First-principles data

Lu2Fe3Co4B3 (P6/mmm), (10-12) surface
functional: DFT-r2SCAN
vacuum work function: 4.07 eV

Ni4Sb3Te2 (P63/mmc), (0001) surface, no spin
functional: DFT-r2SCAN
vacuum work function: 4.69 eV